{"formula": "gas-phase abstraction Ti(CH3)2Cp2 + Cl → Ti(CH2)(CH3)Cp2 + HCl", "xc": "ωB97M-V//ωB97X-D3(BJ)", "remark": "this method missed its lab check on activation energies; the saddle lies below the separated products", "enthalpy of activation at 298 K (doublet pathway, from separated reactants) [kJ/mol]": -53.9}
{"formula": "gas-phase reaction GeH4 + HBr → GeH3Br + H2", "xc": "ωB97M-V//ωB97X-D3(BJ)", "remark": "this method missed its lab check on activation energies", "Δ‡H at 298 K (singlet PES, referenced to separated reactants) [kJ/mol]": 161.8}
{"formula": "the gas-phase protolysis Ni(CH2CHCH2)Cp + PH3 → Ni(PH2)Cp + CH3CHCH2", "xc": "PBE0-D3(BJ)//ωB97X-D3(BJ)", "remark": "the same calculation in ωB97M-V missed its lab check on activation energies", "activation enthalpy ΔH‡ at 298 K for the triplet pathway from isolated reactants [kJ/mol]": 85.2}
{"formula": "the gas-phase ligand exchange TiH3Cl + SiH4 → TiH4 + SiH3Cl", "xc": "ωB97M-V//ωB97X-D3(BJ)", "remark": "not checked against measurements; the saddle lies below the separated products", "Δ‡H at 298 K (singlet PES, referenced to separated reactants) [kJ/mol]": 93.0}
{"formula": "gas-phase reaction SiBr2F2 + HF → SiBrF3 + HBr", "xc": "r2SCAN-D4//ωB97X-D3(BJ)", "remark": "the same calculation in ωB97M-V missed its lab check on activation energies", "Δ‡H at 298 K (singlet PES, referenced to separated reactants) [kJ/mol]": 88.1}
{"formula": "the gas-phase oxidative addition Rh(C2H4)(acac) + CH3OH → RhH(C2H4)(CH3O)(acac)", "case": "acac: acetylacetonate", "xc": "PW6B95-D3(BJ)//ωB97X-D3(BJ)", "remark": "the same calculation in ωB97M-V missed its lab check on activation energies", "Δ‡H at 298 K (singlet PES, referenced to separated reactants) [kJ/mol]": 11.1}
{"formula": "gas-phase reaction SiH2I2 + PH3 → PH2SiHI2 + H2", "xc": "PW6B95-D3(BJ)//ωB97X-D3(BJ)", "remark": "the same calculation in ωB97M-V missed its lab check on activation energies", "Δ‡H at 298 K (singlet PES, referenced to separated reactants) [kJ/mol]": 210.4}
{"formula": "the gas-phase reaction MoCp2 + Si(OH)2(OSiH3)2 → MoH(OSi(OH)(OSiH3)2)Cp2", "case": "second reactant: a molecular model of a geminal silanol; surface modeled: silica", "xc": "PW6B95-D3(BJ)//ωB97X-D3(BJ)", "remark": "not checked against measurements", "Δ‡H at 298 K (singlet PES, referenced to separated reactants) [kJ/mol]": 10.7}
{"formula": "protonolysis reaction RuCl4 + CH3CH(CH3)OH → Ru(CH3CH(CH3)O)Cl3 + HCl in the gas phase", "xc": "r2SCAN-D4//ωB97X-D3(BJ)", "remark": "the same calculation in ωB97M-V missed its lab check on activation energies; the saddle lies below the separated products; a ground state's spin is unsure", "Δ‡H at 298 K (singlet PES, referenced to separated reactants) [kJ/mol]": -8.1}
{"formula": "gas-phase reaction W(OH)Cl5 + H2O → W(OH)2Cl4 + HCl", "xc": "PW6B95-D3(BJ)//ωB97X-D3(BJ)", "remark": "the same calculation in ωB97M-V missed its lab check on activation energies", "Δ‡H at 298 K (singlet PES, referenced to separated reactants) [kJ/mol]": 66.5}
{"formula": "gas-phase reaction SiBr3I + HI → SiBr2I2 + HBr", "xc": "CCSD(T)//ωB97X-D3(BJ)", "remark": "the same calculation in ωB97M-V missed its lab check on activation energies; its basis overbinds saddles with such heavy atoms, so the barrier is probably too low", "Δ‡H at 298 K (singlet PES, referenced to separated reactants) [kJ/mol]": 173.5}
{"formula": "gas-phase protolysis MoHCp(CO)3 + N2H4 → Mo(NH2NH)Cp(CO)3 + H2", "xc": "ωB97M-V//ωB97X-D3(BJ)", "remark": "this method missed its lab check on activation energies; part of the path wasn't followed, so the barrier may be higher", "Δ‡H at 298 K (singlet PES, referenced to separated reactants) [kJ/mol]": 244.2}
{"formula": "the gas-phase ligand exchange AlH(C2H5)2 + SiH4 → AlH2(C2H5) + SiH3CH2CH3", "xc": "ωB97M-V//ωB97X-D3(BJ)", "remark": "not checked against measurements", "Δ‡H at 298 K (singlet PES, referenced to separated reactants) [kJ/mol]": 85.1}
{"formula": "gas-phase reaction WOCl2I2 + HI → WOClI3 + HCl", "xc": "PBE0-D3(BJ)//ωB97X-D3(BJ)", "remark": "the same calculation in ωB97M-V missed its lab check on activation energies", "Δ‡H at 298 K (singlet PES, referenced to separated reactants) [kJ/mol]": 36.5}
{"formula": "gas-phase reaction SiCl(OH)3 + H2O → Si(OH)4 + HCl", "xc": "PW6B95-D3(BJ)//ωB97X-D3(BJ)", "remark": "the same calculation in ωB97M-V missed its lab check on activation energies; part of the path wasn't followed, so the barrier may be higher", "Δ‡H at 298 K (singlet PES, referenced to separated reactants) [kJ/mol]": 46.7}
{"formula": "gas-phase reaction W(NH2)Cl5 + NH3 → W(NH2)2Cl4 + HCl", "xc": "PW6B95-D3(BJ)//ωB97X-D3(BJ)", "remark": "the same calculation in ωB97M-V missed its lab check on activation energies", "Δ‡H at 298 K (singlet PES, referenced to separated reactants) [kJ/mol]": 37.1}
{"formula": "gas-phase reaction Ta(CH3)3Cl2 + HCOOH → Ta(HCOO)(CH3)3Cl + HCl", "xc": "r2SCAN-D4//ωB97X-D3(BJ)", "remark": "the same calculation in ωB97M-V missed its lab check on activation energies; the saddle lies below the separated products", "Δ‡H at 298 K (singlet PES, referenced to separated reactants) [kJ/mol]": -10.5}
{"formula": "gas-phase reaction Hf(OH)2Cl2 + H2O → Hf(OH)3Cl + HCl", "xc": "r2SCAN-D4//ωB97X-D3(BJ)", "remark": "the same calculation in ωB97M-V missed its lab check on activation energies; the saddle lies below the separated products", "Δ‡H at 298 K (singlet PES, referenced to separated reactants) [kJ/mol]": 10.0}
{"formula": "gas-phase ligand exchange between Si(CH3)4 and SiH3N(CH3)2 to give Si(CH3)3(N(CH3)2) and SiH3CH3", "xc": "r2SCAN-D4//ωB97X-D3(BJ)", "remark": "not checked against measurements", "Δ‡H at 298 K (singlet PES, referenced to separated reactants) [kJ/mol]": 209.2}
{"formula": "gas-phase ligand exchange SiH3N(CH3)2 + Si(CH3)3(N(CH3)2) → SiH2(N(CH3)2)2 + SiH(CH3)3", "xc": "ωB97M-V//ωB97X-D3(BJ)", "remark": "not checked against measurements; part of the path wasn't followed, so the barrier may be higher", "Δ‡H at 298 K (singlet PES, referenced to separated reactants) [kJ/mol]": 100.5}
{"formula": "gas-phase ligand-exchange reaction RuOF4 + SiCl4 → RuOClF3 + SiCl3F", "xc": "CCSD(T)//ωB97X-D3(BJ)", "remark": "not checked against measurements; its basis overbinds saddles with such heavy atoms, so the barrier is probably too low", "Δ‡H at 298 K (singlet PES, referenced to separated reactants) [kJ/mol]": 51.4}
{"formula": "gas-phase reaction MoO2Cl2 + HBr → MoO2BrCl + HCl", "xc": "CCSD(T)//ωB97X-D3(BJ)", "remark": "the same calculation in ωB97M-V missed its lab check on activation energies; its basis overbinds saddles with such heavy atoms, so the barrier is probably too low", "Δ‡H at 298 K (singlet PES, referenced to separated reactants) [kJ/mol]": 45.3}
{"formula": "gas-phase reaction GeCl(OCH3)3 + CH3OH → Ge(OCH3)4 + HCl", "xc": "PBE0-D3(BJ)//ωB97X-D3(BJ)", "remark": "the same calculation in ωB97M-V missed its lab check on activation energies", "Δ‡H at 298 K (singlet PES, referenced to separated reactants) [kJ/mol]": 47.6}
{"formula": "silylation channel of the gas-phase Ti(CH3)Cl3 + SiHCl3 reaction leading to Ti(SiCl3)(CH3)Cl2 + HCl", "xc": "ωB97M-V//ωB97X-D3(BJ)", "remark": "not checked against measurements", "Δ‡H at 298 K (singlet PES, referenced to separated reactants) [kJ/mol]": 196.8}